rhombohedral Al₁₅HfTb₄ in R3̄m, No. 166 / r²SCAN / Fermi-level DOS including spin-orbit effects: 0.26 per eV per atom
rhombohedral Ni₃Co₂ in R3̄m, No. 166 / r²SCAN / Co–Co nearest-neighbor distance: 2.45 angstrom / Ni–Ni nearest-neighbor distance: 2.45 angstrom
CuNi2IrO6 in R3 / r2SCAN+U / cell volume per atom: 10.0 Å3/atom
tetragonal KI₂F₁₂H in I4/mcm, No. 140 / r2SCAN shifted to the HSE06 gap / photon energy hν at the 1 per micron onset of direct absorption: 6.52 eV / computed blueshift of the absorption onset from the bandgap: 0.08 eV / photon energy hν at the 10 per micron onset of direct absorption: 6.69 eV / direct optical absorption coefficient α at λ = 589 nm: 0.00 per μm / theoretical maximum power conversion efficiency of a 0.5 μm thick solar cell from direct absorption: 0.0 %